| crystal | space group | theory | remark | result |
|---|---|---|---|---|
| Cs₃O₁₀PU₂ | C2/c | r²SCAN shifted to the HSE06 gap | - | long-wavelength refractive index 1.75; electronic contribution to the dielectric constant 3.07; refractive index n (λ = 589 nm) 1.78; birefringence in the long-wavelength limit 0.124; birefringence value (Δn) at λ = 589 nm 0.137; Abbe value 36 |
| Co₂TeY₂ | P6₃/mmc | r2SCAN | metallic, and in good metals electrons carry most of the heat | bulk/shear modulus ratio 1.93; P-wave velocity V_P 4.72 km/s; shear wave velocity 2.61 km/s; Debye sound velocity v_D 2.91 km/s; Debye temperature 308 K; amorphous limit of the lattice thermal conductivity 0.70 W/mK |